Computed values

C3S8 in P-1, under 2 GPa pressure / HISS / theoretical E_gap 2.3 eV
Au8Ag3 in C2/m / HSE06 / theoretical E_gap 0.0 eV
CsTlVF2Br4 in I-4m2 / HSE06 / theoretical E_gap 2.6 eV
Cd3Zn5Te8 in R3m, under 4.5 GPa pressure / r²SCAN / theoretical E_gap 1.5 eV
SnS, sheet, on the lattice of SnSe / r²SCAN (remark: doubtful: it relaxed to a cell whose proportions differ from the given one's by over 8%) / theoretical E_gap 2.0 eV
HfZrSnSe6 in P3m1, under 1 GPa pressure / optB88-vdW / theoretical E_gap 0.0 eV
BaFePtO6 in P-31c, alternating spin-up and spin-down (0001) planes / MN12-SX / theoretical E_gap 0.0 eV
YFe2C2 in I4/mmm, at the lattice parameters of LaFe2C2 / PBEsol+SOC / theoretical E_gap 0.0 eV
Ta2Mn in I4/mmm / HSE06 / theoretical E_gap 0.0 eV
Ce3Te4 in I-43d / PBEsol / theoretical E_gap 0.0 eV
ZrTaSnS6 in Cm, +1% biaxial strain in the (001) plane / TM / theoretical E_gap 0.0 eV
Li2Ba7Sn2P12O40 in P-1 / HSE06 / theoretical E_gap 5.5 eV
K2ZrF6 (dipotassium hexafluorozirconate) in P-62m / r²SCAN / theoretical E_gap 7.3 eV
Hf2SnSSe5 in P3m1, -1% biaxial strain in the (0001) plane / r2SCAN0 / theoretical E_gap 1.9 eV
Cs2CoSeSF in Cm, ε_[11-20] = +2%, uniaxial / BEEF-vdW / theoretical E_gap 0.8 eV
Zr4TiN5 in C2/m, on the lattice of Zr4TiO5 / BLYP / theoretical E_gap 0.0 eV